{"formula": "barium thulium oxide (BaTm2O4)", "sg": "Pnma, #62", "xc": "r²SCAN", "rms displacement along one axis at 0 K (Ba) [Å]": 0.034, "rms displacement along one axis at 0 K (Tm) [Å]": 0.029, "rms displacement along one axis at 0 K (O) [Å]": 0.056}
{"formula": "titanium niobium carbide (Ti2NbC)", "sg": "C2/m, #12", "xc": "r²SCAN", "rms displacement along one axis at 0 K (Ti) [Å]": 0.039, "rms displacement along one axis at 0 K (Nb) [Å]": 0.041, "rms displacement along one axis at 0 K (C) [Å]": 0.052}
{"formula": "intermetallic Ta2NiRuSn2", "sg": "I-42d, #122", "xc": "r²SCAN", "rms displacement along one axis at 0 K (Ta) [Å]": 0.028, "rms displacement along one axis at 0 K (Ni) [Å]": 0.038, "rms displacement along one axis at 0 K (Ru) [Å]": 0.030, "rms displacement along one axis at 0 K (Sn) [Å]": 0.032}
{"formula": "RhAsP", "sg": "P2_1/c, #14", "xc": "r²SCAN", "rms displacement along one axis at 0 K (Rh) [Å]": 0.030, "rms displacement along one axis at 0 K (As) [Å]": 0.035, "rms displacement along one axis at 0 K (P) [Å]": 0.042}
{"formula": "Tl3Na3GeI8", "sg": "R-3m, #166", "xc": "r2SCAN+rVV10", "rms displacement along one axis at 0 K (Na) [Å]": 0.080, "rms displacement along one axis at 0 K (Tl) [Å]": 0.050, "rms displacement along one axis at 0 K (Ge) [Å]": 0.056, "rms displacement along one axis at 0 K (I) [Å]": 0.051}
{"formula": "europium zinc arsenide (EuZn2As2)", "sg": "P-3m1, #164", "xc": "r²SCAN", "rms displacement along one axis at 0 K (Eu) [Å]": 0.037, "rms displacement along one axis at 0 K (Zn) [Å]": 0.048, "rms displacement along one axis at 0 K (As) [Å]": 0.041}
{"formula": "HfTiO4", "sg": "P21212", "xc": "r²SCAN", "rms displacement along one axis at 0 K (Hf) [Å]": 0.028, "rms displacement along one axis at 0 K (Ti) [Å]": 0.041, "rms displacement along one axis at 0 K (O) [Å]": 0.053}
{"formula": "Ho2CdS4", "sg": "Fd-3m", "xc": "r2SCAN+rVV10", "rms displacement along one axis at 0 K (Ho) [Å]": 0.036, "rms displacement along one axis at 0 K (Cd) [Å]": 0.043, "rms displacement along one axis at 0 K (S) [Å]": 0.051}
{"formula": "MnGeO4", "sg": "Cmmm", "xc": "r2SCAN+U", "rms displacement along one axis at 0 K (Mn) [Å]": 0.032, "rms displacement along one axis at 0 K (Ge) [Å]": 0.032, "rms displacement along one axis at 0 K (O) [Å]": 0.050}
{"formula": "rock-salt VN", "sg": "Fm-3m", "xc": "r²SCAN", "rms displacement along one axis at 0 K (V) [Å]": 0.041, "rms displacement along one axis at 0 K (N) [Å]": 0.050}
{"formula": "schafarzikite-type NiSb2O4", "xc": "r2SCAN+U", "rms displacement along one axis at 0 K (Ni) [Å]": 0.041, "rms displacement along one axis at 0 K (Sb) [Å]": 0.037, "rms displacement along one axis at 0 K (O) [Å]": 0.060}
{"formula": "Co2P2O7", "sg": "P21/c", "xc": "r2SCAN+U", "rms displacement along one axis at 0 K (Co) [Å]": 0.044, "rms displacement along one axis at 0 K (P) [Å]": 0.039, "rms displacement along one axis at 0 K (O) [Å]": 0.059}
{"formula": "Ge2SbSe3", "sg": "P2_1/m, #11", "xc": "r2SCAN+rVV10", "rms displacement along one axis at 0 K (Ge) [Å]": 0.050, "rms displacement along one axis at 0 K (Sb) [Å]": 0.044, "rms displacement along one axis at 0 K (Se) [Å]": 0.049}
{"formula": "Cu3AsSe3S", "sg": "Cm", "xc": "r²SCAN", "rms displacement along one axis at 0 K (Cu) [Å]": 0.052, "rms displacement along one axis at 0 K (As) [Å]": 0.042, "rms displacement along one axis at 0 K (Se) [Å]": 0.044, "rms displacement along one axis at 0 K (S) [Å]": 0.052}
{"formula": "Na3YBr6 (sodium yttrium bromide)", "sg": "P2_1/c, #14", "xc": "r2SCAN+rVV10", "rms displacement along one axis at 0 K (Na) [Å]": 0.084, "rms displacement along one axis at 0 K (Y) [Å]": 0.045, "rms displacement along one axis at 0 K (Br) [Å]": 0.056}
{"formula": "silver scandium tin selenide (AgScSnSe4)", "sg": "Imma, #74", "xc": "r2SCAN+rVV10", "rms displacement along one axis at 0 K (Ag) [Å]": 0.050, "rms displacement along one axis at 0 K (Sc) [Å]": 0.052, "rms displacement along one axis at 0 K (Sn) [Å]": 0.041, "rms displacement along one axis at 0 K (Se) [Å]": 0.044}
{"formula": "ThSe2", "sg": "Pnma", "xc": "r2SCAN+rVV10", "rms displacement along one axis at 0 K (Th) [Å]": 0.032, "rms displacement along one axis at 0 K (Se) [Å]": 0.042}
{"formula": "barium copper iridium oxide (Ba2CuIrO6)", "sg": "I4/m, #87", "xc": "r²SCAN", "rms displacement along one axis at 0 K (Ba) [Å]": 0.036, "rms displacement along one axis at 0 K (Cu) [Å]": 0.042, "rms displacement along one axis at 0 K (Ir) [Å]": 0.026, "rms displacement along one axis at 0 K (O) [Å]": 0.061}
{"formula": "ordered Hf0.875Zr0.125O2", "sg": "P-1, #2", "xc": "r²SCAN", "rms displacement along one axis at 0 K (Hf) [Å]": 0.026, "rms displacement along one axis at 0 K (Zr) [Å]": 0.031, "rms displacement along one axis at 0 K (O) [Å]": 0.052}
{"formula": "hexagonal gadolinium oxysulfide", "xc": "r²SCAN", "rms displacement along one axis at 0 K (Gd) [Å]": 0.030, "rms displacement along one axis at 0 K (O) [Å]": 0.054, "rms displacement along one axis at 0 K (S) [Å]": 0.049}
{"formula": "L21 InAg2Dy", "xc": "r²SCAN", "rms displacement along one axis at 0 K (Dy) [Å]": 0.037, "rms displacement along one axis at 0 K (Ag) [Å]": 0.047, "rms displacement along one axis at 0 K (In) [Å]": 0.040}
{"formula": "Gd2OS2", "sg": "P2_1/c, #14", "xc": "r²SCAN", "rms displacement along one axis at 0 K (Gd) [Å]": 0.033, "rms displacement along one axis at 0 K (O) [Å]": 0.055, "rms displacement along one axis at 0 K (S) [Å]": 0.051}
{"formula": "Li2BeH4 (lithium tetrahydroberyllate)", "sg": "P2_1/c, #14", "xc": "r²SCAN", "rms displacement along one axis at 0 K (Li) [Å]": 0.104, "rms displacement along one axis at 0 K (Be) [Å]": 0.077, "rms displacement along one axis at 0 K (H) [Å]": 0.148}
{"formula": "ordered CuBSe0.5S1.5", "sg": "C2, #5", "xc": "r²SCAN", "rms displacement along one axis at 0 K (Cu) [Å]": 0.048, "rms displacement along one axis at 0 K (B) [Å]": 0.058, "rms displacement along one axis at 0 K (Se) [Å]": 0.037, "rms displacement along one axis at 0 K (S) [Å]": 0.044}
{"formula": "ScSnMoO6", "sg": "P42nm", "xc": "r2SCAN+U", "rms displacement along one axis at 0 K (Sc) [Å]": 0.041, "rms displacement along one axis at 0 K (Sn) [Å]": 0.030, "rms displacement along one axis at 0 K (Mo) [Å]": 0.030, "rms displacement along one axis at 0 K (O) [Å]": 0.054}
{"formula": "BaMo2TeO9", "sg": "P21", "xc": "r²SCAN", "rms displacement along one axis at 0 K (Ba) [Å]": 0.043, "rms displacement along one axis at 0 K (Mo) [Å]": 0.036, "rms displacement along one axis at 0 K (Te) [Å]": 0.035, "rms displacement along one axis at 0 K (O) [Å]": 0.062}
{"formula": "Gd2Pd2O5", "sg": "P42/m", "xc": "r²SCAN", "rms displacement along one axis at 0 K (Gd) [Å]": 0.032, "rms displacement along one axis at 0 K (Pd) [Å]": 0.032, "rms displacement along one axis at 0 K (O) [Å]": 0.054}
{"formula": "RhSbS4", "sg": "C2/m, #12", "xc": "r2SCAN+rVV10", "rms displacement along one axis at 0 K (Rh) [Å]": 0.032, "rms displacement along one axis at 0 K (Sb) [Å]": 0.035, "rms displacement along one axis at 0 K (S) [Å]": 0.048}
{"formula": "tantalum sulfide (Ta2S)", "sg": "Pbcm, #57", "xc": "r²SCAN", "rms displacement along one axis at 0 K (Ta) [Å]": 0.028, "rms displacement along one axis at 0 K (S) [Å]": 0.045}
{"formula": "ordered BaTe0.5Se0.5", "sg": "R-3m, #166", "xc": "r2SCAN+rVV10", "rms displacement along one axis at 0 K (Ba) [Å]": 0.041, "rms displacement along one axis at 0 K (Te) [Å]": 0.042, "rms displacement along one axis at 0 K (Se) [Å]": 0.047}
{"formula": "SrCa4S5", "sg": "C2/m", "xc": "r²SCAN", "rms displacement along one axis at 0 K (Sr) [Å]": 0.041, "rms displacement along one axis at 0 K (Ca) [Å]": 0.051, "rms displacement along one axis at 0 K (S) [Å]": 0.052}
{"formula": "potassium rhodium arsenide (KRh2As2)", "sg": "I4/mmm, #139", "xc": "r²SCAN", "rms displacement along one axis at 0 K (K) [Å]": 0.064, "rms displacement along one axis at 0 K (Rh) [Å]": 0.036, "rms displacement along one axis at 0 K (As) [Å]": 0.040}